First-principles data

- wurtzite GaN, Li–Sc defect pair (Li(Ga)–Sc(Ga)), charge 0, spin 1, about Cs symmetry, nucleus: Ga with 4 N at 1.93 to 1.94 Å, 1.94 Å from the atom with the most spin, mean of 2 alike: PBEsol on HSE06 geometries (remark: the isotropic part lacks core polarization) isotropic ⁶⁹Ga hyperfine coupling a -37.4 MHz, axial ⁶⁹Ga hyperfine coupling b (A∥ = a + 2b) 1.01 MHz
- beta-Ga2O3 (space group C2/m), Re on Ga's site, charge +3, spin 1/2, on the Ga site with 6 O at a mean 2.00 Å, about Cs symmetry, nucleus: Ga with 6 O at 1.89 to 2.16 Å, 3.17 Å from the atom with the most spin, mean of 2 alike: PBEsol on HSE06 geometries (remark: the isotropic part lacks core polarization) isotropic ⁶⁹Ga hyperfine coupling a 174 MHz, axial ⁶⁹Ga hyperfine coupling b (A∥ = a + 2b) 5.01 MHz